| formula | space group | theory | calculated direct band gap [eV] |
|---|---|---|---|
| UO2Br2 | Cmmm | HSE | 3.21 |
| HfNI | Cmcm | HSE | 2.66 |